Calculated properties

According to r²SCAN+rVV10, BaCdSbH (#129) has a number of 5p electrons per barium atom in filled states of 6.0, an occupied Ba 5p band centre relative to the VBM of -13.38 eV, a number of 4d electrons per cadmium atom in filled states of 10, an occupied Cd 4d band centre relative to the VBM of -9.27 eV, a number of 5s electrons per antimony atom in filled states of 1.8 and an occupied Sb 5s band centre relative to the VBM of -9.16 eV.

At the r²SCAN level, Sr2MgZn6 (P-3m1) shows a number of 3d electrons per zinc atom in filled states of 10 and a zinc 3d band centre (filled states only, Fermi level at zero) of -7.40 eV.

At the r²SCAN+U level, CuMnAm2O6 (P21/c) shows a number of 3d electrons per copper atom in filled states of 9.3, a copper 3d band centre (filled states only, Fermi level at zero) of -4.09 eV, a number of 3d electrons per manganese atom in filled states of 4.8, a manganese 3d band centre (filled states only, Fermi level at zero) of -5.05 eV, a number of 6d electrons per americium atom in filled states of 1.2 and an americium 6d band centre (filled states only, Fermi level at zero) of -4.69 eV.

According to r²SCAN, YTa2Al4 (I4/mmm) has a number of 4d electrons per yttrium atom in filled states of 2.2, an yttrium 4d band centre (filled states only, Fermi level at zero) of -2.03 eV, a number of 5d electrons per tantalum atom in filled states of 4.2, a tantalum 5d band centre (filled states only, Fermi level at zero) of -1.88 eV, a number of 3p electrons per aluminum atom in filled states of 2.2 and an aluminum 3p band centre (filled states only, Fermi level at zero) of -2.91 eV.

At the r²SCAN level, TiTaMo (#8) shows a number of 3d electrons per titanium atom in filled states of 2.8, a titanium 3d band centre (filled states only, Fermi level at zero) of -1.45 eV, a number of 5d electrons per tantalum atom in filled states of 4.0, a tantalum 5d band centre (filled states only, Fermi level at zero) of -1.94 eV, a number of 4d electrons per molybdenum atom in filled states of 5.4 and a molybdenum 4d band centre (filled states only, Fermi level at zero) of -1.98 eV.

At the r²SCAN+rVV10 level, Y4SnSbTe2 (P2/m) shows a number of 5s electrons per antimony atom in filled states of 1.5, an antimony 5s band centre (filled states only, Fermi level at zero) of -9.88 eV, a number of 5p electrons per antimony atom in filled states of 3.9, an antimony 5p band centre (filled states only, Fermi level at zero) of -2.93 eV, a number of 5s electrons per tellurium atom in filled states of 1.6 and a tellurium 5s band centre (filled states only, Fermi level at zero) of -12.55 eV.

At the r²SCAN level, Cs2K2IrO4 (C2/m) shows a number of 5p electrons per cesium atom in filled states of 5.9, an occupied Cs 5p band centre relative to the VBM of -8.89 eV, a number of 3p electrons per potassium atom in filled states of 5.9, an occupied K 3p band centre relative to the VBM of -14.18 eV, a number of 5d electrons per iridium atom in filled states of 6.7 and an occupied Ir 5d band centre relative to the VBM of -3.77 eV.

At the r²SCAN level, HfRhIrCu (Pmmm) shows a number of 5d electrons per hafnium atom in filled states of 3.0, a hafnium 5d band centre (filled states only, Fermi level at zero) of -3.17 eV, a number of 4d electrons per rhodium atom in filled states of 8.4, a rhodium 4d band centre (filled states only, Fermi level at zero) of -2.48 eV, a number of 5d electrons per iridium atom in filled states of 8.1 and an iridium 5d band centre (filled states only, Fermi level at zero) of -2.65 eV.

According to r²SCAN, Sc₃Hf₄TiN₈ (#166) has a number of 2p electrons per nitrogen atom in filled states of 4.2 and a nitrogen 2p band centre (filled states only, Fermi level at zero) of -5.17 eV.

At the r²SCAN level, La2ZnScSe5 (Cmc21) shows a number of 5d electrons per lanthanum atom in filled states of 1.8, a number of 4f electrons per lanthanum atom in filled states of 0.2, a lanthanum 4f band centre (filled states only, Fermi level at zero) of -3.04 eV, a number of 3d electrons per zinc atom in filled states of 10, a zinc 3d band centre (filled states only, Fermi level at zero) of -8.70 eV and a number of 3d electrons per scandium atom in filled states of 1.7.

According to r²SCAN+rVV10, BaPdScSe₃ (#62) has a number of 5p electrons per barium atom in filled states of 6.0, a barium 5p band centre (filled states only, Fermi level at zero) of -13.06 eV, a number of 4d electrons per palladium atom in filled states of 9.2, a palladium 4d band centre (filled states only, Fermi level at zero) of -2.63 eV, a number of 3d electrons per scandium atom in filled states of 1.7 and a number of 4p electrons per selenium atom in filled states of 4.9.

According to r²SCAN+rVV10, LaYAsSe (#160) has a number of 5d electrons per lanthanum atom in filled states of 2.1, a number of 4f electrons per lanthanum atom in filled states of 0.2, a lanthanum 4f band centre (filled states only, Fermi level at zero) of -2.43 eV, a number of 4d electrons per yttrium atom in filled states of 2.0, a number of 4s electrons per arsenic atom in filled states of 1.5 and an arsenic 4s band centre (filled states only, Fermi level at zero) of -10.99 eV.

According to r²SCAN+rVV10, RbHoS2 (R-3m) has a number of 4p electrons per rubidium atom in filled states of 6.0, an occupied Rb 4p band centre relative to the VBM of -10.18 eV, a number of 5d electrons per holmium atom in filled states of 1.8, a number of 3p electrons per sulfur atom in filled states of 4.9 and an occupied S 3p band centre relative to the VBM of -1.47 eV.

According to r²SCAN, CaYCuSi3 (Fmmm) has a number of 4d electrons per yttrium atom in filled states of 2.2, an yttrium 4d band centre (filled states only, Fermi level at zero) of -2.62 eV, a number of 3d electrons per copper atom in filled states of 9.7, a copper 3d band centre (filled states only, Fermi level at zero) of -3.89 eV, a number of 3p electrons per silicon atom in filled states of 3.3 and a silicon 3p band centre (filled states only, Fermi level at zero) of -3.48 eV.

At the r²SCAN level, RhIrIn4 (P4/mmm) shows a number of 4d electrons per rhodium atom in filled states of 8.5, a rhodium 4d band centre (filled states only, Fermi level at zero) of -2.83 eV, a number of 5d electrons per iridium atom in filled states of 8.2, an iridium 5d band centre (filled states only, Fermi level at zero) of -3.08 eV, a number of 5s electrons per indium atom in filled states of 1.0 and an indium 5s band centre (filled states only, Fermi level at zero) of -6.63 eV.

At the r²SCAN level, K₂Nd(NO₃)₅·2H₂O (#43) shows a number of 1s electrons per hydrogen atom in filled states of 0.4, an occupied H 1s band centre relative to the VBM of -6.47 eV, a number of 2p electrons per oxygen atom in filled states of 4.5 and an occupied O 2p band centre relative to the VBM of -2.99 eV.

At the r²SCAN level, VPd₁₂Cu₃ (#123) shows a number of 3d electrons per vanadium atom in filled states of 3.7, a vanadium 3d band centre (filled states only, Fermi level at zero) of -2.12 eV, a number of 4d electrons per palladium atom in filled states of 9.3, a palladium 4d band centre (filled states only, Fermi level at zero) of -2.78 eV, a number of 3d electrons per copper atom in filled states of 9.8 and a copper 3d band centre (filled states only, Fermi level at zero) of -2.03 eV.

According to r²SCAN, Hf₃RhIr₂Al₃ (#189) has a number of 3p electrons per aluminum atom in filled states of 2.3 and an aluminum 3p band centre (filled states only, Fermi level at zero) of -3.30 eV.

At the r²SCAN+rVV10 level, AgUBr₆ (#162) shows a number of 4d electrons per silver atom in filled states of 9.9, an occupied Ag 4d band centre relative to the VBM of -2.40 eV, a number of 6d electrons per uranium atom in filled states of 2.6, a number of 5f electrons per uranium atom in filled states of 2.8, an occupied U 5f band centre relative to the VBM of -1.06 eV and a number of 4p electrons per bromine atom in filled states of 5.2.

According to r²SCAN, La₂In₂Ge (#63) has a number of 5d electrons per lanthanum atom in filled states of 2.1, a lanthanum 5d band centre (filled states only, Fermi level at zero) of -1.70 eV, a number of 4f electrons per lanthanum atom in filled states of 0.1, a lanthanum 4f band centre (filled states only, Fermi level at zero) of -1.40 eV, a number of 5s electrons per indium atom in filled states of 1.0 and an indium 5s band centre (filled states only, Fermi level at zero) of -6.08 eV.

At the r²SCAN level, Li2NpZr2S6 (C2/m) shows a number of 6d electrons per neptunium atom in filled states of 2.2, a number of 5f electrons per neptunium atom in filled states of 4.1, a neptunium 5f band centre (filled states only, Fermi level at zero) of -1.38 eV, a number of 4d electrons per zirconium atom in filled states of 2.7, a number of 3p electrons per sulfur atom in filled states of 4.7 and a sulfur 3p band centre (filled states only, Fermi level at zero) of -4.14 eV.

At the r²SCAN level, Mg₂AgAuAs₂ (#6) shows a number of 4d electrons per silver atom in filled states of 9.8, a silver 4d band centre (filled states only, Fermi level at zero) of -6.21 eV, a number of 5d electrons per gold atom in filled states of 9.6, a gold 5d band centre (filled states only, Fermi level at zero) of -5.92 eV, a number of 4s electrons per arsenic atom in filled states of 1.8 and an arsenic 4s band centre (filled states only, Fermi level at zero) of -11.62 eV.

According to r²SCAN, La₈MgAl₇O₂₄ (#221) has a number of 2p electrons per oxygen atom in filled states of 5.0 and an oxygen 2p band centre (filled states only, Fermi level at zero) of -2.07 eV.

At the r²SCAN level, Sc₄ZrAl₅ (#123) shows a number of 3d electrons per scandium atom in filled states of 2.0, a scandium 3d band centre (filled states only, Fermi level at zero) of -2.00 eV, a number of 4d electrons per zirconium atom in filled states of 3.3, a zirconium 4d band centre (filled states only, Fermi level at zero) of -2.23 eV, a number of 3p electrons per aluminum atom in filled states of 2.3 and an aluminum 3p band centre (filled states only, Fermi level at zero) of -2.90 eV.